Computed values

When a Cl atom (in BCl2; bonded to B) of reacted BCl3 (split into BCl2 (on C and Si) and Cl (on Si)) on unterminated 4H-SiC(11-20) surface (coverage 0.93 per nm²) is calculated with PBEsol ΔSCF on r2SCAN+rVV10 geometries (remark: its lab check passed, but had no case like this; other products may be lower; less sure, as electrons probably drifted into a level that the hole pulls down), the core-level Cl 2p3/2 binding energy (from the vacuum level of the adsorbate-free surface, calibrated to one measured line) is 205.59 eV.
We ran PBEsol on HSE06 geometries on Ir_Al in w-AlN (charge -1, spin 3/2, about C3v symmetry, nucleus: Al with 4 N at 1.88 to 1.90 Å, 5.3 Å from the atom with the most spin, mean of 6 alike) and found that its quadrupole coupling eQVzz/h of ²⁷Al is 1.79 MHz and its net spin on the atom (in its Voronoi cell) is 0.002 electrons.
When Pb_Mg in rock-salt MgO (charge +2, atom: O with 5 Mg at 2.12 to 2.17 Å and 1 Pb at 2.14 Å, 2.1 Å from the defect) is calculated with HSE06 ΔSCF on r2SCAN geometries (remark: such values missed their lab check), the core-level O 1s binding-energy shift (relative to the perfect crystal) is 1.49 eV.
When a Ga atom (bonded to 6 O; 3.10 Å from the defect) at interstitial H (charge -1; as H on metal; nearest metals Ga at 1.6 Å, Ga at 1.8 Å, Zn at 2.8 Å, Ga at 3.1 Å and In at 3.2 Å) in a-In–Ga–Zn–O with cation ratio In:Ga:Zn = 1:4:1 is calculated with LAK on r2SCAN geometries (remark: such values missed their lab check; a learned potential made the glass; usually not the lowest form at this charge), the quadrupole coupling C_Q of ⁷¹Ga is 13.3 MHz.
When the band of the bend of OH bonded to two Hf (the higher in wavenumber of 2 such; 2 modes per cell) at the reacting site before the step O-H* + SiCl4 → O-SiCl3* + HCl on hydroxylated m-HfO2(-111) with 2.3 terminal and 2.3 bridging OH groups per nm² (1.3 nm² cell) is calculated with rev-vdW-DF2 (remark: not checked against measurements), the infrared intensity (per cell, field normal to the surface) is 1.4 km/mol.
When the gas-phase dissociation Si(OMe)3(dmp)⁺ → Si(OMe)3⁺ + dmp (dmp: 3-dimethylaminopropyl) is calculated with ωB97M-V//ωB97X-D3(BJ) (remark: not checked against measurements), the dissociation energy at 0 K is 2.90 eV.
We ran r2SCAN on C at the coincidence interface of Ir(111) with O-terminated α-quartz SiO2(0001) (most stable site, one solute atom per 0.83 nm², matched at 13:4 surface cells, rotated by 13.9°, SiO2 strained by -0.4% and -0.4%) (remark: an idealized interface, with no sites tried inside the SiO2; the partner has distorted) and found that its Bader charge of the C solute is 1.38 e and its Voronoi volume of the C solute is 9.9 Å³.
We ran DLPNO-CCSD(T)/CBS//B3LYP-D4 plus ωB97M-V/SMD solvation on Si-O bond cleavage in Si(OH)3-OH by H3PO4 in aqueous solution (1 further explicit water, etchant at 1 mol/L, an alternative to the lowest path found, associative path) (remark: this method missed its lab check) and found that its Gibbs energy barrier at 25 °C (largest rise from the reactants or any minimum reached first) is 64.1 kJ/mol.
We ran r2SCAN on Y_Al–H_i in alpha-Al2O3 in R-3c (charge +1) and found that its Bader charge of O (one atom 1.0 Å from the defect's centre) is -1.55 e, its Bader charge of O (one atom 1.9 Å from the defect's centre) is -1.62 e, its Bader charge of Al (mean over 2 atoms 2.1 Å from the defect's centre) is 2.50 e, its Bader charge of O (one atom 2.3 Å from the defect's centre) is -1.60 e, its Bader charge of O (one atom 2.4 Å from the defect's centre) is -1.63 e and its Bader charge of O (one atom 2.6 Å from the defect's centre) is -1.67 e.
When As_B–Si_B in zinc-blende BAs (in its lowest form at each charge) is calculated with DD-r2SCAN (remark: the pair may not be bound; not checked against measurements), the transition level above valence band (+1/0) is 1.36 eV, the pressure coefficient of the transition level's height above the valence band (+1/0) is -10 meV/GPa and the pressure coefficient of the transition level's depth below the conduction band (+1/0) is 4 meV/GPa.
When the aqueous cleavage of the Si-O bond of Si(OH)3-OC2H5 (a cluster model of deposited SiO2) by water (helped by H3PO4) (3 further explicit waters, etchant at 1 mol/L, associative path) is calculated with PBE0-D3(BJ)/SMD//B3LYP-D4 (remark: this method missed its lab check; in ωB97M-V/SMD it lies below a neighboring minimum, so is no barrier from that side), the Gibbs energy of the first transition state relative to the separated reactants (Si-O forms and H transfer, 25 °C) is 59.7 kJ/mol and the Gibbs energy of the third transition state relative to the separated reactants (Si-O breaks, 25 °C) is 65.7 kJ/mol.
We ran r2SCAN on an O atom (bonded to 2 In and 1 Zn; 3.65 Å from the defect) at interstitial H (charge +1; as a hydroxyl; nearest metals In at 2.5 Å, Ga at 2.5 Å, Zn at 2.9 Å, In at 2.9 Å and In at 3.1 Å) in amorphous In-Ga-Zn oxide (In:Ga:Zn = 5:1:3) (remark: not checked against measurements; a learned potential made the glass; includes a lasting rearrangement of the glass; without the cell's charged background, about 0.2 eV higher per unit of positive charge; with the core hole its sign may differ) and found that its initial-state O 1s binding-energy shift (relative to its element's mean in the defect-free film) is -0.33 eV and its initial-state O 1s binding-energy shift (relative to the same atom without the defect) is 0.05 eV.